First-principles data

[LDA] K2NiF4-type Ca2GeO4 (I4/mmm): E_form = -2.84 eV/atom
[HSE06+D3] SiH4 (I-43m), -2.4% biaxial strain in the (111) plane, other dimensions held (remark: doubtful): conduction-band effective mass = 0.85 m_0